Simulation summary

crystal & space group & method & result & experiment \\
\hline
Al2Ni & I4/mmm & DFT-r2SCAN & theoretical density 4.19 g/cm³; energy relative to the most stable decomposition products 59 meV per atom; E_coh 4.42 eV per atom; N(EF) 0.37 per eV per atom & - \\
GaRhTa & Pnma & DFT-r2SCAN & theoretical density 12.42 g/cm³; energy relative to the most stable decomposition products 188 meV per atom; E_coh 5.79 eV per atom; N(EF) 0.76 per eV per atom & - \\
Al2SiO5 & Pnnm & DFT-r2SCAN & theoretical density 3.15 g/cm³; energy relative to the most stable decomposition products -4 meV per atom; E_coh 6.46 eV per atom & density = 3145 kg/m³ (andalusite, single crystal) \\
Al5Sr2Li5 & Pmmm & r²SCAN+rVV10 & theoretical density 2.27 g/cm³; energy relative to the most stable decomposition products 29 meV per atom; E_coh 2.74 eV per atom; N(EF) 0.39 per eV per atom & - \\
CuMg2Ba & Cmcm & DFT-r2SCAN & theoretical density 3.76 g/cm³; energy relative to the most stable decomposition products 35 meV per atom; E_coh 2.41 eV per atom; N(EF) 0.59 per eV per atom & - \\
YAg3 & I4/mmm & DFT-r2SCAN & theoretical density 8.50 g/cm³; energy relative to the most stable decomposition products 52 meV per atom; E_coh 3.39 eV per atom; N(EF) 0.50 per eV per atom & - \\
Cs2S2 & Immm & DFT-r2SCAN & theoretical density 3.18 g/cm³; energy relative to the most stable decomposition products -55 meV per atom; E_coh 2.94 eV per atom & density = 3.83 g/cm³ \\
YLi4P2 & R-3m & r²SCAN+D4 & theoretical density 2.74 g/cm³; energy relative to the most stable decomposition products 35 meV per atom; N(EF) 0.22 per eV per atom & - \\
Al2Sr3Ge2 & Immm & DFT-r2SCAN & theoretical density 3.87 g/cm³; energy relative to the most stable decomposition products -55 meV per atom; E_coh 3.51 eV per atom; N(EF) 0.27 per eV per atom & - \\
G-phase Al16Co7Ti6 & - & DFT-r2SCAN & theoretical density 4.71 g/cm³; energy relative to the most stable decomposition products 23 meV per atom; E_coh 4.58 eV per atom; N(EF) 0.62 per eV per atom & - \\
GaMg2PN4 & Pmn21 & DFT-r2SCAN & theoretical density 3.89 g/cm³; energy relative to the most stable decomposition products 34 meV per atom; E_coh 4.57 eV per atom & - \\
Gd2SiI2 & P-3m1 & DFT-r2SCAN & theoretical density 5.72 g/cm³; energy relative to the most stable decomposition products -8 meV per atom; E_coh 4.34 eV per atom & - \\
Ta3GdO9 & P21/m & DFT-r2SCAN & theoretical density 8.58 g/cm³; energy relative to the most stable decomposition products -1 meV per atom; E_coh 7.41 eV per atom & - \\
Ta15Ca2O32 & R-3 & DFT-r2SCAN & theoretical density 8.92 g/cm³; energy relative to the most stable decomposition products 34 meV per atom; E_coh 7.33 eV per atom; N(EF) 0.20 per eV per atom & - \\
Ga3Te & R-3m & DFT-PBEsol & theoretical density 6.40 g/cm³; energy relative to the most stable decomposition products 122 meV per atom; N(EF) 0.39 per eV per atom & - \\
Co2Lu3Ge7 & Cmmm & DFT-r2SCAN & theoretical density 9.14 g/cm³; energy relative to the most stable decomposition products 49 meV per atom; E_coh 4.62 eV per atom; N(EF) 0.46 per eV per atom & - \\
cubic pyrochlore Nb2Ca2O7 & - & DFT-r2SCAN & theoretical density 4.42 g/cm³; energy relative to the most stable decomposition products 40 meV per atom; E_coh 6.52 eV per atom & Nb2Ca2O7 (P21): density = 4.39 g/cm³ \\
Co2K6O5 & P42/mnm & r²SCAN+U & theoretical density 2.81 g/cm³; energy relative to the most stable decomposition products -9 meV per atom & - \\
Ti5Nb3 & Pmm2 & DFT-r2SCAN & theoretical density 6.08 g/cm³; energy relative to the most stable decomposition products 54 meV per atom; E_coh 5.29 eV per atom; N(EF) 1.14 per eV per atom & - \\
ZnAlPS & Pmm2 & DFT-r2SCAN & theoretical density 3.23 g/cm³; E_coh 3.68 eV per atom & - \\
Nb12O29 & C2/m & r²SCANh & theoretical density 4.58 g/cm³; energy relative to the most stable decomposition products -3 meV per atom & - \\
InHg2AgTe4 & I-42m & DFT-r2SCAN & theoretical density 6.77 g/cm³; energy relative to the most stable decomposition products 0 meV per atom; E_coh 2.20 eV per atom; N(EF) 0.00 per eV per atom & - \\
Zn4B6O13 & I-43m & DFT-r2SCAN & theoretical density 4.27 g/cm³; energy relative to the most stable decomposition products -39 meV per atom; E_coh 5.78 eV per atom & - \\
wurtzite BeTe & P63mc & DFT-r2SCAN & theoretical density 5.01 g/cm³; E_coh 3.49 eV per atom & BeTe (F-43m): cohesive energy = 3.43 eV per atom (heats of formation); BeTe (zincblende, F-43m): density = 5.09 g/cm³ (calculated (X-ray) density) \\
BaTl2 & P63/mmc & optB86b-vdW & theoretical density 8.91 g/cm³; energy relative to the most stable decomposition products -47 meV per atom; N(EF) 0.15 per eV per atom & - \\
FeHf4N2 & Cmcm & DFT-r2SCAN & theoretical density 13.09 g/cm³; energy relative to the most stable decomposition products 29 meV per atom; E_coh 6.85 eV per atom; N(EF) 0.38 per eV per atom & - \\
NiMgF6 & R-3 & r²SCAN+U+rVV10 & theoretical density 3.84 g/cm³; energy relative to the most stable decomposition products -45 meV per atom & - \\
AlHg2CuTe4 & I-42m & r²SCAN+rVV10 & theoretical density 6.79 g/cm³; energy relative to the most stable decomposition products 7 meV per atom; E_coh 2.69 eV per atom & - \\
Rh2Zn3 & I4/mmm & DFT-r2SCAN & theoretical density 9.98 g/cm³; energy relative to the most stable decomposition products 38 meV per atom; E_coh 3.47 eV per atom; N(EF) 0.32 per eV per atom & - \\
TlSe-type InTlSe2 & - & r²SCAN+rVV10 & theoretical density 7.11 g/cm³; energy relative to the most stable decomposition products -41 meV per atom; E_coh 3.27 eV per atom & density = 7.18 g/cm³ (tetragonal, single crystal, 293 K) \\
Al2CdAu5 & Immm & DFT-r2SCAN & theoretical density 12.89 g/cm³; energy relative to the most stable decomposition products 6 meV per atom; N(EF) 0.30 per eV per atom & - \\
CdGa4P4S & R3m & r²SCAN+rVV10 & theoretical density 4.35 g/cm³; energy relative to the most stable decomposition products 20 meV per atom; E_coh 3.62 eV per atom & - \\